hybrid DFT (HSE06) predicts that Cu2AgInP2O8 (C2/m, #12) has a density of 5.161 g/cm³, an average nearest-neighbor distance of 1.687 Å, an a-axis lattice constant of 8.699 Å, a lattice parameter b of 5.497 Å, a lattice constant c of 7.263 Å and a β angle of the conventional unit cell of 90.66 degrees.
DFT (r2SCAN) predicts that In3GaAl4N2P6 (Cm, #8) has a density of 3.842 g/cm³, an average nearest-neighbor distance of 2.277 Å, an a-axis lattice constant of 26.06 Å, a lattice parameter b of 3.816 Å, a lattice constant c of 6.612 Å and a β angle of the conventional unit cell of 104.7 degrees.
rVV10 predicts that Bi2In2Te5S (Pm, #6) has a density of 6.693 g/cm³, an average nearest-neighbor distance of 2.934 Å, an a-axis lattice constant of 7.469 Å, a lattice parameter b of 4.366 Å, a lattice constant c of 10.39 Å and a β angle of the conventional unit cell of 105.2 degrees.
hybrid DFT (HSE06) gives intermetallic CsK4CuBi2 (R-3m, #166) a density of 4.002 g/cm³, an average nearest-neighbor distance of 3.270 Å, an a-axis lattice constant of 6.129 Å, a lattice constant c of 29.49 Å, an average distance from Cs to its 8 nearest neighbors of 3.901 Å and an average distance from K to its 8 nearest neighbors of 3.833 Å.
DFT (r2SCAN) predicts that Ru6Pt4CuNiAl4 (I4/mmm) has a density of 12.32 g/cm³, an average nearest-neighbor distance of 2.610 Å, an a-axis lattice constant of 3.947 Å, a lattice constant c of 27.98 Å, an average distance from Ni to its 12 nearest neighbors of 2.614 Å and an average distance from Cu to its 12 nearest neighbors of 2.614 Å.
DFT (r2SCAN) gives TiCo2P2 (titanium cobalt phosphide) (I4/mmm, #139) a density of 6.337 g/cm³, an average nearest-neighbor distance of 2.289 Å and an average distance from Ti to its 16 nearest neighbors of 2.845 Å.
DFT (r2SCAN) gives Co5Al5Ga (Imm2) a density of 6.226 g/cm³, an average nearest-neighbor distance of 2.423 Å, an a-axis lattice constant of 3.998 Å, a lattice parameter b of 11.98 Å, a lattice constant c of 5.563 Å and an average distance from Ga to its 12 nearest neighbors of 2.629 Å.
DFT (r2SCAN) predicts that HfTi7S8 (hafnium titanium sulfide) (P-6m2, #187) has a density of 5.266 g/cm³, an average nearest-neighbor distance of 2.485 Å, an a-axis lattice constant of 6.575 Å, a lattice constant c of 6.487 Å, an average distance from Ti to its 6 nearest neighbors of 2.492 Å and an average distance from Hf to its 6 nearest neighbors of 2.532 Å.
DFT-PBEsol gives Ce2PtRh5B2 (cerium platinum rhodium boride) (I4/mmm, #139) a density of 11.29 g/cm³, an average nearest-neighbor distance of 2.269 Å, an a-axis lattice constant of 5.955 Å, a lattice constant c of 8.386 Å, an average distance from Rh to its 2 nearest neighbors of 2.098 Å and an average distance from Pt to its 2 nearest neighbors of 2.125 Å.
DFT (r2SCAN) gives BiSb3Ge2O10 (P1) a density of 6.268 g/cm³, an average nearest-neighbor distance of 1.887 Å, an a-axis lattice constant of 5.210 Å, a lattice parameter b of 5.492 Å, a lattice constant c of 8.557 Å and an average distance from Bi to its 6 nearest neighbors of 2.385 Å.
DFT (r2SCAN) predicts that MnFe2PtNi4 (Amm2) has a density of 10.30 g/cm³, an average nearest-neighbor distance of 2.531 Å, an a-axis lattice constant of 3.500 Å, a lattice parameter b of 5.256 Å, a lattice constant c of 10.46 Å and an average distance from Mn to its 12 nearest neighbors of 2.580 Å.
DFT (r2SCAN) predicts that intermetallic W6PdIr (Pm-3, #200) has a density of 18.59 g/cm³, an average nearest-neighbor distance of 2.560 Å, an a-axis lattice constant of 5.002 Å, an average distance from Ir to its 12 nearest neighbors of 2.792 Å and an average distance from Pd to its 12 nearest neighbors of 2.801 Å.
DFT-PBEsol predicts that TiInAl2N4 (titanium indium aluminum nitride) (Pm, #6) has a density of 4.664 g/cm³, an average nearest-neighbor distance of 1.939 Å, an average distance from Ti to its 4 nearest neighbors of 1.971 Å and an average distance from In to its 4 nearest neighbors of 2.155 Å.
DFT-PBEsol gives intermetallic LaAl2Sn2 (Fmmm, #69) a density of 5.854 g/cm³, an average nearest-neighbor distance of 2.919 Å and an average distance from Sn to its 5 nearest neighbors of 2.868 Å.
DFT (r2SCAN) gives Ni3PtTiSi3 (nickel platinum titanium silicide) (Cmm2, #35) a density of 8.338 g/cm³, an average nearest-neighbor distance of 2.445 Å, an a-axis lattice constant of 5.337 Å, a lattice parameter b of 7.389 Å, a lattice constant c of 5.084 Å and an average distance from Ni to its 12 nearest neighbors of 2.615 Å.
hybrid DFT (HSE06) predicts that Sr8SiGe3O16 (P1) has a density of 4.824 g/cm³, an average nearest-neighbor distance of 1.931 Å, an a-axis lattice constant of 5.824 Å, a lattice parameter b of 7.200 Å, a lattice constant c of 9.906 Å and an average distance from Si to its 4 nearest neighbors of 1.642 Å.
DFT-PBEsol predicts that Hf3TiCr2Si4 (Amm2) has a density of 8.729 g/cm³, an average nearest-neighbor distance of 2.473 Å, an a-axis lattice constant of 3.740 Å, a lattice parameter b of 9.104 Å, a lattice constant c of 8.935 Å and an average distance from Hf to its 15 nearest neighbors of 2.974 Å.
DFT (r2SCAN) predicts that Ta3WAl12 (Immm) has a density of 7.073 g/cm³, an average nearest-neighbor distance of 2.698 Å, an a-axis lattice constant of 5.406 Å, a lattice parameter b of 8.435 Å, a lattice constant c of 10.82 Å and an average distance from Ta to its 12 nearest neighbors of 2.801 Å.
DFT (r2SCAN) gives intermetallic SrCa3Pd4Ag4 (Pmm2, #25) a density of 7.175 g/cm³, an average nearest-neighbor distance of 2.908 Å, an a-axis lattice constant of 5.492 Å, a lattice parameter b of 5.717 Å, a lattice constant c of 7.850 Å and an average distance from Ca to its 16 nearest neighbors of 3.305 Å.
DFT (r2SCAN) gives Na4C4PN3 (Fmm2, #42) a density of 1.654 g/cm³, an average nearest-neighbor distance of 1.691 Å, an a-axis lattice constant of 7.684 Å, a lattice parameter b of 10.99 Å, a lattice constant c of 10.12 Å and a nearest-neighbor distance averaged over N atoms of 1.175 Å.
DFT (r2SCAN) predicts that Y2Sb4O8BrCl (I4/mmm, #139) has a density of 5.918 g/cm³, an average nearest-neighbor distance of 2.330 Å, an a-axis lattice constant of 5.343 Å, a lattice constant c of 17.85 Å and an average distance from Y to its 8 nearest neighbors of 2.353 Å.
DFT (r2SCAN) gives Si6CSn4Ge (P1, #1) a density of 4.481 g/cm³, an average nearest-neighbor distance of 2.281 Å, an a-axis lattice constant of 5.633 Å, a lattice parameter b of 6.893 Å, a lattice constant c of 8.019 Å and an average distance from Ge to its 4 nearest neighbors of 2.449 Å.
DFT (r2SCAN) predicts that Sr2Pb2Sb2O (I4mm, #107) has a density of 6.905 g/cm³, an average nearest-neighbor distance of 2.764 Å, an a-axis lattice constant of 4.912 Å, a lattice constant c of 16.93 Å, a nearest-neighbor distance averaged over Sr atoms of 2.461 Å and a nearest-neighbor distance averaged over Pb atoms of 2.888 Å.
DFT (r2SCAN) predicts that Cs2Hg2Br2I3Cl (Pm, #6) has a density of 4.546 g/cm³, an average nearest-neighbor distance of 2.824 Å, an a-axis lattice constant of 8.072 Å, a lattice parameter b of 6.787 Å, a lattice constant c of 8.739 Å and a β angle of the conventional unit cell of 108.5 degrees.